{"compound": "FeCu2Ga", "space_group": "P4/mmm", "system": "on the lattice of FeNi2Ga", "method": "MS-PBEl", "net spin moment [Bohr magnetons per atom]": 0.43}
{"compound": "ScTi2Fe3", "space_group": "P4/mmm", "method": "DFT (PBEsol)", "ΔE_f [eV atom⁻¹]": -0.35}